First-principles data

* rhombohedral CsSi₄(SeH)₃Se₇ (R3): DFT-r2SCAN pressure dependence of the mean index of refraction d⟨n⟩/dP 145.82 10⁻³ per GPa, highest photoelastic stress coefficient 96.86 per TPa, maximum acousto-optic figure of merit M2 for longitudinal waves 379.89 10⁻¹⁵ s³/kg, maximum n⁷p²/(ρv) for Brillouin scattering 1479.3 10⁻⁹ m² s/kg
* orthorhombic Mg₃As₂ (Pbcn): DFT-r2SCAN pressure dependence of the mean index of refraction d⟨n⟩/dP -7.80 10⁻³ per GPa, highest photoelastic stress coefficient 17.51 per TPa, maximum acousto-optic figure of merit M2 for longitudinal waves 6.61 10⁻¹⁵ s³/kg, maximum n⁷p²/(ρv) for Brillouin scattering 232 10⁻⁹ m² s/kg
* rhombohedral K₄CdP₂ (R3̄m): r2SCAN+rVV10 pressure dependence of the mean index of refraction d⟨n⟩/dP 1.26 10⁻³ per GPa, highest photoelastic stress coefficient 21.7 per TPa, maximum acousto-optic figure of merit M2 for longitudinal waves 1.92 10⁻¹⁵ s³/kg, maximum n⁷p²/(ρv) for Brillouin scattering 42.7 10⁻⁹ m² s/kg
* Sr2H3I (P-3m1): r2SCAN+rVV10 pressure dependence of the mean index of refraction d⟨n⟩/dP 14.97 10⁻³ per GPa, highest photoelastic stress coefficient 14.84 per TPa, maximum acousto-optic figure of merit M2 for longitudinal waves 10.8 10⁻¹⁵ s³/kg, maximum n⁷p²/(ρv) for Brillouin scattering 293.2 10⁻⁹ m² s/kg
* orthorhombic Cs₃VO₄ (Imm2): r2SCAN+rVV10 pressure dependence of the mean index of refraction d⟨n⟩/dP 20.47 10⁻³ per GPa, maximum acousto-optic figure of merit M2 for longitudinal waves 19.05 10⁻¹⁵ s³/kg, maximum n⁷p²/(ρv) for Brillouin scattering 243.1 10⁻⁹ m² s/kg